cubic boron nitride, B_N center, net magnetization 0 μB (q = +2), 1 μB (q = +1) by HISS (remark: the spin is unsure; this method missed its lab check) => transition level above valence band (+2/+1) 0.64 eV, transition level below conduction band (+2/+1) 6.01 eV
InAl3P4 (P-43m), Au_i center, ordered phase of the alloy by r²SCAN with HSE06 band edges (remark: a lower state may be missing; spin-orbit coupling matters here, and is left out; less sure for a partly filled d or f shell; the host's gap may be too narrow) => transition level above valence band (+1/0) 1.78 eV, transition level below conduction band (+1/0) 0.62 eV, transition level above valence band (0/-1) 2.16 eV, transition level below conduction band (0/-1) 0.24 eV
Ge4SeS3 (P-1), B_Ge center, at the 2i position of the ordered alloy, a site surrounded by 2 S and 1 Se atoms at 2.47 Å on average by DD-RSH-CAM (remark: a lower state may be missing; this method missed its lab check) => transition level above valence band (+1/-1) 1.08 eV, transition level below conduction band (+1/-1) 0.49 eV
ferroelectric lithium metaniobate (R3c), Ir_Li center by HSE (remark: spin-orbit coupling matters here, and is left out; less sure for a partly filled d or f shell; the host's gap is unsure) => transition level above valence band (+5/+4) 1.21 eV, transition level below conduction band (+5/+4) 3.92 eV, transition level above valence band (+4/+3) 1.81 eV, transition level below conduction band (+4/+3) 3.32 eV, transition level above valence band (+3/+2) 2.26 eV, transition level below conduction band (+3/+2) 2.87 eV
hafnium zirconate (Pc), Y_Hf–W_Hf center, atomically ordered alloy, global-minimum geometry for each charge state q by HSE (remark: not checked against measurements) => transition level above valence band (+1/0) 3.27 eV, pressure coefficient of the transition level's height above the valence band (+1/0) -1 meV/GPa, pressure coefficient of the transition level's depth below the conduction band (+1/0) 12 meV/GPa
alpha-aluminum(III) oxide (R-3c), O_i–Ga_Al center, minimum-energy configuration at every charge state by r²SCAN (remark: not checked against measurements) => transition level above valence band (0/-2) 3.33 eV, pressure coefficient of the transition level's height above the valence band (0/-2) 10 meV/GPa, pressure coefficient of the transition level's depth below the conduction band (0/-2) 39 meV/GPa
indium gallium zinc oxide (P2/m), W_In–Sn_In center, cation-ordered, two In sites, one 6-fold O-coordinated at a mean 2.19 Å, the other 6-fold O-coordinated at a mean 2.19 Å, total moment 1 μB (charge +3) and 2 μB (charge +2), metastable at charge +3 by HSE (remark: the pair isn't bound at some charges) => transition level above valence band (+3/+2) 2.22 eV, transition level below conduction band (+3/+2) 0.80 eV
Mg3CdTe4 (P-43m), P_Mg center, ordered phase of the alloy by HSE (remark: spin-orbit coupling matters here, and is left out; a charge may not be stable; the host's gap may be too narrow) => transition level above valence band (-1/-2) 2.49 eV, transition level below conduction band (-1/-2) 0.26 eV